Computed values

Calculations on the sublimation 1/4 K4(OSiMe3)4(s) → KC3H9OSi(g) (F-43c molecular crystal with 2 formula units in the primitive unit cell) with r2SCAN-D4//rev-vdW-DF2 (remark: the same calculation in rev-vdW-DF2 missed its lab check on differences between like compounds) yield a vibrationless sublimation energy Δ_subE at 0 K of 185.1 kJ mol⁻¹ and a solid-to-gas enthalpy change at 298 K of 179.5 kJ mol⁻¹.
With r2SCAN on PBEsol geometries, we obtain for zirconium atoms randomly occupying aluminum lattice sites in Zr3Al (Pm-3m) (23% of Al sites, equivalent to 5.8 per 100 total lattice sites) a density of states at the Fermi level of 0.91 states/(eV atom).
With harmonic transition-state theory on RPBE//rev-vdW-DF2, we obtain for the reaction Ru(CH2CHCH2)2(cod)* → Ru(CH2CHCH2)(cod)* + CH2CHCH2* on Ru(0001) precovered with 1.9 CH2CHCH2 per nm² (1.59 nm² cell, cod: 1,5-cyclooctadiene) (remark: the path may rise further; a lower path may have been missed; any barrier to entering the layer is left out; only an estimate, as no saddle converged; may be too fast, as any rise to the separated fragments isn't counted) a base-10 logarithm of the reaction probability per incident gas molecule at 300 °C, if not blocked by the layer of -16.7.
Calculations on the anatase polymorph of TiO2 with substitution of 1 Ti by W and 2 O by N in every 16 formula units (most stable configuration found, stress-free, Pm symmetry) with r2SCAN+rVV10 (remark: not checked against measurements) yield an O-projected weight of the valence band edge of 0.56, a N-projected weight of the valence band edge of 0.32, a W-projected weight of the valence band edge of 0.09 and a normalised weight w_Ti at the conduction band edge of 0.94.
Calculations on the etch step (*Si)3CH + H(g) → (*Si)2CH2 + *Si• (H• breaking the C-Si back bond, from the C side) on 4H-SiC(000-1) surface with each topmost C atom terminated by one H atom (in-plane cell area of 0.98 nm²) with transition-state theory on HSE06-D3(BJ)//r2SCAN+rVV10 with a CCSD(T) cluster correction (remark: this method missed its lab check on barriers; a lower path may exist; on the hexagonally stacked one of this polytype's two terraces; semilocal DFT tends to lower or remove radicals' barriers) yield a log base 10 of the number of barrier crossings per second per open site from the gas at 25 °C and 1 Torr of -18.5, a log base 10 of the number of barrier crossings per second per open site from the gas at 250 °C and 1 Torr of -8.3 and a log base 10 of the number of barrier crossings per second per open site from the gas at 600 °C and 1 Torr of -2.9.
Calculations on Ge dangling-bond defect of the Ge_2O≡Ge type near the interface of Al2O3 on Ge(001) (0.3 Å into the Ge from interface 2, the lower (001) face of Ge against Al2O3, total charge 0, reaction: Ge-H → bare Ge + H on a nearby anion) with HSE06 + transition-state theory with a kT/h prefactor (remark: one path at one site in one model; not checked against measurements) yield a log10 of the ZPE-corrected forward rate constant in s⁻¹ at 125 °C of 8.0 and a log10 of the ZPE-corrected forward rate constant in s⁻¹ at 400 °C of 10.3.
With binary-encounter-Bethe (BEB) theory on Hartree-Fock orbitals with an ωB97M-V threshold, we obtain for gaseous SiBrI (name: bromoiodosilylene) (remark: this method missed its lab check) a maximum total electron-impact ionization cross section of 12.7 Å².
Calculations on F diffusing outward at the W(100) surface (F areal density 1.2 nm⁻², from the energetically preferred site 2.15–4.3 Å below the surface to that in the top 2.15 Å) with rev-vdW-DF2 (remark: not checked against measurements) yield an overall activation barrier Ea (not ZPE-corrected) of 0.08 eV, a zero-point vibrational energy (ZPVE) correction to the barrier height of -0.02 eV and a prefactor of the rate constant at 300 °C of 7.5e+12 s⁻¹.
With r2SCAN+rVV10, we obtain for GeH4 adsorbed on Si0.5Ge0.5(100) terminated by OH at every dimer Si and H at every dimer Ge, on alternating sides of the row (0.82 intact molecules per nm²) (remark: one random arrangement of the alloy) a Bader net charge on the adsorbed molecule or its fragments of 0.01 e and an adsorbate-induced shift of the vacuum level of 0.03 eV.
Calculations on the vacancy–Al complex (V_N–Al_Ga) in GaN (gallium(III) nitride) (net magnetization 0 μB (q = +3), 1 μB (q = +2)) with HSE06 (remark: one charge is never the lowest (negative U); the pair isn't bound at some charges) yield a triple donor level (3+/2+) above Ev of 0.63 eV and a triple donor level (3+/2+) below Ec of 2.58 eV.
Calculations on an ordered monolayer of the carboxylic acid C11H5F17O2 (R-COOH → RCOO* + ½ H2, R = 1H,1H,2H,2H-perfluorodecyl) on bare Au(111) (2.29 molecules per nm², 1 per cell) with r2SCAN+rVV10 on rev-vdW-DF2 geometries (remark: not checked against measurements; without the herringbone reconstruction) yield a SAM formation energy per molecule vs the unfunctionalized surface and gas-phase precursor (negative if exothermic) of -0.59 eV and a surface work function prior to functionalisation of 5.29 eV.
Calculations on an O atom (bonded to 2 In and 2 Ga; 3.91 Å from the defect) at an O vacancy (charge +2; the missing O was bonded to 4 In; nearest metals In at 2.3 Å, In at 2.3 Å, In at 2.5 Å, In at 2.7 Å and Ga at 3.8 Å) in a-In-Ga-O (cation ratio In:Ga = 2:1) with HSE06 on r2SCAN geometries (remark: such values missed their lab check; a learned potential made the glass) yield a C_Q (e²qQ/h) of ¹⁷O of -3.50 MHz.